Compound, Case, Functional, Remark, Core-level C 1s binding-energy shift (relative to C bonded to 3 H and N in gaseous HfCp(NMe2)3) [eV]
"HfO₂(-111) (monoclinic, hydroxylated, 2.3 terminal OH nm⁻² + 2.3 bridging OH nm⁻²)", "C atom (in C9H17HfN2O3; bonded to 3 H and N; one of 3 alike) of the adsorbed product of the step O-Hf(C5H5)(NMe2)2* + O3 → O-Hf(C5H5)(NMe2)(NMeCH2-OOOH)* (earlier: HfCp(NMe2)3 binds at O-H and loses NMe2 as HNMe2), surface coverage 0.76 nm⁻²", HSE06 ΔSCF on r2SCAN+rVV10 geometries, not checked against measurements; the product may have lower forms, -0.48